First-principles data

C<sub>9</sub>H<sub>9</sub>ClN<sub>2</sub>O<sub>2</sub> in P-1 by r²SCAN+D3(BJ) (remark: doubtful) => m<sub>e</sub>* 2.84 m_e
Zr2InN in P63/mmc, -1.6% biaxial strain in the (0001) plane by HISS => DOS within ~0.2 eV of E<sub>F</sub> 0.329 states/eV per atom, energy relative to the unstrained structure 8.150 meV atom⁻¹, average in-plane normal stress (+ tensile, − compressive) -4.541 GPa
Sn3Br2I4 in P-3m1 by rev-vdW-DF2 => formation enthalpy -0.88 eV/atom
B<sub>2</sub>PAs in P3m1, (0001)-plane biaxial strain: +1.2% by GW (G₀W₀@PBE) => computed band gap 1.61 eV